Simulation summary

r2SCAN+rVV10 predicts that a polar Pca2_1 Hf0.5Zr0.5O2(111) slab between the (0001) faces of two ruthenium electrodes shorted together (6 cation planes thick, ordered alloy, hcp Ru strained to fit the film, abrupt single-domain model, polarization counted from cubic fluorite, with 1/2 O removed and 1/2 N added for each outermost cation at its top interface, polarized toward the top interface, at the interface that the polarization points toward) (remark: not checked against measurements) has a distance between the film's outermost cation plane and the first electrode plane of 2.59 angstrom, a Δz_buckling (first electrode layer) of 0.13 angstrom, a Bader charge per unit area of the electrode half nearer the interface of 0.55 e/nm², an average Bader charge per N atom in the film's outermost N layer of -1.34 e, an average Bader charge per O atom in the film's outermost O layer of -1.29 e and a height of the film's outermost N atom relative to its last cation plane of 1.26 angstrom.
r2SCAN+rVV10 predicts that a polar Pca2_1 Hf0.5Zr0.5O2(001) slab between the (111) faces of two rhodium electrodes shorted together (8 cation planes thick, ordered alloy, fcc Rh strained to fit the film, abrupt single-domain model, polarization counted from cubic fluorite, at the interface that the polarization points toward) (remark: not checked against measurements; the electrode is strained by up to 5.4%) has a distance between the film's outermost cation plane and the first electrode plane of 2.46 angstrom, a Δz_buckling (first electrode layer) of 0.42 angstrom, a Bader charge per unit area of the electrode half nearer the interface of -1.93 e/nm², an average Bader charge per O atom in the film's outermost O layer of -1.22 e and a height of the film's outermost O atom relative to its last cation plane of 0.36 angstrom.
r2SCAN+rVV10 predicts that a tetragonal BaTiO3(001) film (space group P4mm) between two short-circuited SrO-terminated SrRuO3(001) electrodes (17 cation planes thick, ending in TiO2, at -2.2% biaxial strain, cubic perovskite SrRuO3 strained to fit the film, abrupt single-domain model, at the interface that the polarization points toward) (remark: not checked against measurements) has a distance between the film's outermost cation plane and the first electrode plane of 1.89 angstrom, a Δz_buckling (first electrode layer) of 0.13 angstrom, a Bader charge per unit area of the electrode half nearer the interface of 0.61 e/nm², an average Bader charge per O atom in the film's outermost O layer of -1.30 e and a height of the film's outermost O atom relative to its last cation plane of -0.12 angstrom.
r2SCAN+rVV10 predicts that a shorted metal-ferroelectric-metal structure of Pca2_1 Hf0.5Zr0.5O2(001) with Ti-terminated TiN(111) as top and bottom electrodes (8 cation planes thick, ordered alloy, rock-salt TiN strained to fit the film, abrupt single-domain model, polarization counted from cubic fluorite, with 1/6 O added for each outermost cation at its top interface, polarized toward the top interface, at the interface that the polarization points toward) (remark: not checked against measurements; the film reconstructed here) has a distance between the film's outermost cation plane and the first electrode plane of 2.69 angstrom, a Δz_buckling (first electrode layer) of 0.16 angstrom, a Bader charge per unit area of the electrode half nearer the interface of 7.26 e/nm², an average Bader charge per O atom in the film's outermost O layer of -1.40 e and a height of the film's outermost O atom relative to its last cation plane of 1.53 angstrom.
r2SCAN+rVV10 predicts that a polar Pca2_1 Hf0.5Zr0.5O2(001) slab between the (110) faces of two molybdenum electrodes shorted together (8 cation planes thick, ordered alloy, bcc Mo strained to fit the film, abrupt single-domain model, polarization counted from cubic fluorite, with W in place of all the outermost cations and 1 O added for each outermost cation at its top interface, polarized toward the top interface, at the interface that the polarization points toward) (remark: not checked against measurements) has a distance between the film's outermost cation plane and the first electrode plane of 2.56 angstrom, a Δz_buckling (first electrode layer) of 0.30 angstrom, a Bader charge per unit area of the electrode half nearer the interface of 6.21 e/nm², an average Bader charge per O atom in the film's outermost O layer of -1.06 e and a height of the film's outermost O atom relative to its last cation plane of 1.41 angstrom.
r2SCAN+rVV10 predicts that a thin-film AlN(0001) capacitor (wurtzite phase, RuO2-terminated SrRuO3(001) electrodes, short-circuited) (8 cation planes thick, cubic perovskite SrRuO3 strained to fit the film, single domain, at the interface that the polarization points toward) (remark: not checked against measurements; an electrode reconstructed; an interface reacted) has a distance between the film's outermost cation plane and the first electrode plane of 1.95 angstrom, a Δz_buckling (first electrode layer) of 1.38 angstrom, a Bader charge per unit area of the electrode half nearer the interface of -7.16 e/nm², an average Bader charge per N atom in the film's outermost N layer of -2.35 e and a height of the film's outermost N atom relative to its last cation plane of -0.47 angstrom.
r2SCAN+rVV10 gives a shorted capacitor of polar (Pca21) Hf0.5Zr0.5O2 (001) between W(110) electrodes (8 cation planes thick, ordered alloy, bcc W strained to fit the film, abrupt single-domain model, polarization counted from cubic fluorite, with 1/2 O added for each outermost cation at its top interface, polarized away from the top interface, at the interface that the polarization points toward) (remark: not checked against measurements) a distance between the film's outermost cation plane and the first electrode plane of 2.55 angstrom, a Δz_buckling (first electrode layer) of 0.32 angstrom, a Bader charge per unit area of the electrode half nearer the interface of -0.04 e/nm², an average Bader charge per O atom in the film's outermost O layer of -1.26 e and a height of the film's outermost O atom relative to its last cation plane of 0.90 angstrom.
r2SCAN+rVV10 gives a shorted capacitor of wurtzite GaN (0001) between B-ended TiB2(0001) electrodes (8 cation planes thick, AlB2-type TiB2 strained to fit the film, abrupt single-domain model, at the interface that the polarization points toward) (remark: not checked against measurements; the electrode is strained by up to 5.2%) a distance between the film's outermost cation plane and the first electrode plane of 2.22 angstrom, a Δz_buckling (first electrode layer) of 0.05 angstrom, a Bader charge per unit area of the electrode half nearer the interface of -2.96 e/nm², an average Bader charge per N atom in the film's outermost N layer of -1.59 e and a height of the film's outermost N atom relative to its last cation plane of -0.68 angstrom.